Simulation summary

Task: estimate the DFT-PBEsol result for Zr3SiO8 [R-3m].
Answer: theoretical band gap 2.6 eV

Q: What does r2SCAN+D3(BJ) give for AuAlNI [R3m]?
A: The E_f is -0.3 eV atom⁻¹.

Q: What does DFT-PBEsol give for thortveitite-type indium germanate (+2% axial strain in the [010] direction)?
A: The lowest ω_opt(Γ) (< 0 if imaginary) is -58.52 cm-1, the average high-frequency dielectric constant is 3.948 and the isotropically averaged refractive index n(λ → ∞) is 1.987.

Q: What does WC give for NbWCN [P3m1, trigonal]?
A: The density of states N(E) averaged over approximately E_F ± 0.4 eV is 0.398 states/eV per atom.

Q: What does DFT-PBEsol give for PbSnOBr2 [Immm, orthorhombic]?
A: The theoretical band gap is 1.3 eV.

Experimentally, BiNbO4 (phase not stated) has a density of 7.297 g/cm³ (from XRD lattice parameters).
Q: What does DFT-PBE give for BiNbO4 [I-4m2]?
A: The a is 3.991 Å, the c-axis length is 12.12 Å, the density ρ is 6.294 g/cm3, the mean nearest-neighbor separation is 2.052 Å, the d_min(O–first shell) is 2.014 Å and the longest O bond length in the first coordination shell is 2.239 Å.

Task: estimate the DFT-PBEsol result for ordered Sn0.1Si0.4Ge0.5 [R3m, rhombohedral].
Answer: density of states N(E) averaged over approximately E_F ± 0.2 eV 0.069 states/eV per atom

Task: estimate the DFT-HSE06 result for Na2Te (sodium telluride) [Pnma, orthorhombic].
Answer: theoretical band gap 2.4 eV